{"formula": "TiTaFeCo", "sg": "F-43m", "case": "(110) surface, 4.2 Å film", "xc": "DFT (PBEsol)", "density of states within about 0.2 eV of the Fermi level [states/eV per atom]": 1.000, "largest spin moment on one atom [μB]": 0.000}
{"formula": "YAu3", "sg": "Pmmn", "case": "(001) surface, 5.1 Å film", "xc": "HSE06 hybrid DFT", "density of states within about 0.2 eV of the Fermi level [states/eV per atom]": 0.302}